Computed values

With GGA-PBEsol, we obtain for RuRh₂Ni [P3m1] (remark: without LO-TO splitting) a highest-frequency Γ mode without LO–TO splitting of 278 1/cm.
With GGA-PBEsol, we obtain for Ruddlesden-Popper Sr₂SnO₄ [I4/mmm] (under biaxial strain of -2.4% in the (100) plane) (remark: without LO-TO splitting) a highest-frequency Γ mode without LO–TO splitting of 796 1/cm.
Calculations on L12 Ni₃Ge [Pm3̄m] (P = 6 GPa) with PET-OMAD-S (machine-learned potential) (remark: without LO-TO splitting) yield a highest-frequency Γ mode without LO–TO splitting of 309 1/cm.
Calculations on an atomically thin sheet of TaS₂ (both in-plane lattice constants changed by +2%) with GGA-PBEsol (remark: without LO-TO splitting) yield a highest-frequency Γ mode without LO–TO splitting of 388 1/cm.